Calculated properties

Crystal & System & Theory & Remark & Free-surface segregation energy from a substitutional site in bulk CoSi2 (negative if bound) (solute on the CoSi2 fracture surface) [eV] \\
\hline
Si-site Mn at the coincidence heterointerface of CoSi$_2$(111) (Si termination) with TaN(0001) (WC prototype, N termination) & 1 solute per 0.86 nm², 7:12 surface unit cell match, twist angle 10.9°, TaN strain -2.2% and -2.2% & r²SCAN & not checked against measurements; an idealized interface, with no sites tried inside the TaN; a lower structure may exist; the clean interface may be only metastable; the conductor would break within itself first; the fracture surfaces are metastable & -0.72 \\